Within r2SCAN on r2SCAN+rVV10 geometries, a surface N atom (bonded to 2 H, and to C of the adsorbate; accepting an H bond from N; 0.7 Å above the adsorbate-free surface's top heavy atom) beside reacted W(CO)6 (turned into C6H2NO6W (with NH2 from the slab, on Si)) on NH2- and NH-covered beta-phase Si3N4(0001) (6.0 and 6.0 per nm², respectively) (coverage 0.67 × 10¹⁴ cm⁻²) (remark: other products may be lower) is found to have a Bader charge on N in the ground state of -1.35 e and a q_Bader(N) with the core hole (hole charge included) of -1.33 e.